the reaction MoCl4* → MoCl3* + Cl* on Si-terminated Mo5Si3(110) by r²SCAN+rVV10//rev-vdW-DF2 (remark: the same calculation in rev-vdW-DF2 missed its lab check; the path may not begin at the reactant's pose; it probably has a faster way to split) => transition-state energy referenced to the vapor-phase reactant -3.51 eV
interstitial In atom in the vicinity of the a-HfO2/a-InGaZn4O7 interface, d = 0.4 Å from interface 1 into a-HfO2, bonding: 4 O (q = +3), 3 O (q = +1) by TASK (remark: one site in one model; shallow levels aren't counted; includes a wider rearrangement of the stack; its depth differs with its charge) => stable charge q between the valence and conduction band edges of a-InGaZn4O7 3 e
polar orthorhombic (Pca21) HfO2 with Ba on 3.12% of the cation sites and Mo on 3.12% of the cation sites, stress-free, one quasi-random Hf30BaMoO64 cell by PBEsol (remark: not checked against measurements) => one third of the trace of the optical dielectric tensor 5.30
potassium in place of an palladium atom in amorphous Pd80Si20, sample mean, one value per site by r²SCAN (remark: not checked against measurements; a learned potential made the glass; some hops differ from the host atom's; only 1 site gave a value; sites were chosen for an easy hop of the host's atom) => E_b(solute–V_Pd), neighbouring pair, positive for attraction 0.87 eV
bulk CdF2 in Fm-3m, etch reaction CdF2(s) + NH3(g) → CdF2(NH3)(g) by ωB97M-V//r²SCAN+rVV10 (remark: only r2SCAN+rVV10 has a lab check's verdict) => total reaction energy per atom removed 2.40 eV
amorphous InGaZnO4 with 6.9 OH per nm², surface Zn atom (bonded to 5 O; 3.2 Å below the adsorbate-free surface's top heavy atom) beside the adsorbed product of the step O-H* + O-AlMeCl* → (O)2AlCl* + CH4 (earlier: AlMe2Cl monomer binds at O-H and loses Me as CH4), coverage 0.86 per nm² by PBEsol ΔSCF on r²SCAN+rVV10 geometries (remark: its lab check passed, but had no case like this; one small patch, and a learned potential made the glass; the surface is metastable, as it has a lower form; the product may have lower forms) => Zn 2p3/2 binding energy shift relative to the substrate peak 0.19 eV
WHCl4···GeH3Cl product complex formed by gas-phase ligand exchange between WCl5 and GeH4, 2S+1 = 2 by ωB97M-V//ωB97X-D3(BJ) (remark: not checked against measurements; strong spin-orbit coupling is left out) => ΔH(298 K) relative to separated reactants -12.1 kJ mol⁻¹
α-AlF3(01-12) at its fivefold site, reaction Al(acnac)* + F* + Hacnac(g) → Al(acnac)2* + HF(g) (acnac = 4-iminopent-2-en-2-olate) at a top Al atom (originally bonded to 5 F), 1.92 nm² cell by ωB97M-V//r²SCAN+rVV10 (remark: not checked against measurements; a state may be metastable) => reaction energy of ligand uptake 0.28 eV